An O atom (bonded to 2 In and 1 Ga; 3.21 Å from the defect) at interstitial H (charge -1; as H on metal; nearest metals Ga at 1.6 Å, Ga at 2.0 Å, Ga at 2.8 Å, Zn at 3.3 Å and In at 3.4 Å) in low-density amorphous structure of InGaZnO4 at 4.75 grams per cubic centimetre was studied in LAK on r2SCAN geometries (remark: such values missed their lab check; a learned potential made the glass; usually not the lowest form at this charge), where its C_Q (e²qQ/h) of ¹⁷O equals 4.72 MHz.